{"compound": "free-standing cubic (P4̄3m) HfO₂(111) slab with 5 cation layers", "system": "at +1.5% biaxial strain, bare, held to its symmetry", "method": "r²SCAN+rVV10", "remark": "not checked against measurements; keeps its phase only while its symmetry is held; the k-mesh can miss a band edge", "ionisation energy of the positively polarised face [eV]": 6.87, "ionization potential of the negatively polarized surface [eV]": 6.82, "EA (positive polar face) [eV]": 2.56, "electron affinity of the negative polar surface [eV]": 2.51, "theoretical VBM–CBM gap (counting any surface states) [eV]": 4.31}
{"compound": "freestanding ZrO₂ membrane with (1̄11) faces and 5 cation layers, derived from the monoclinic P21/c polymorph", "system": "1×2 in-plane supercell, unpassivated", "method": "one-shot HSE06 on r²SCAN+rVV10 orbitals and geometries", "remark": "this method missed its lab check; the k-mesh can miss a band edge", "ionization energy from the bulk VBM averaged over both surfaces [eV]": 7.89}